Calculated properties

Crystal, Space group, System, Method, Remark, Substitution energy [eV]
S₅SeTe₂Zr₄, No. 6, "Br_S defect (site 5 of 5), 1 in 15", rVV10, -, 0.09
Hf₅Te₄, No. 87, "Ba_Hf defect (12-fold site), 1 in 15", HSE06, -, 3.27
Sc3InAl2N6, Pm, "Zr substituting for Sc (site 2 of 3), 1 in 6", LDA, doubtful: it includes the strain energy of another functional's geometry, 0.80
BeSe, P4/nmm, "I substituting for Se, 1 in 16", HSE06+D3(BJ), doubtful: it includes the strain energy of another functional's geometry, 3.03
GeMgRh₄Zn₂, No. 123, "Au_Zn defect (site 2 of 2), 1 in 8", r2SCAN+rVV10, -, 1.37
CdSnS2, P4/mmm, "In substituting for Sn, 1 in 8", SCAN, doubtful: it includes the strain energy of another functional's geometry, -0.33
NiPd₆Rh, No. 123, "Cu_Rh defect, 1 in 4", PBEsol, -, -0.53
SrHgO2, R-3m, "Ag substituting for Hg, 1 in 7", MACE-MPA-0 (machine-learned potential), -, 0.61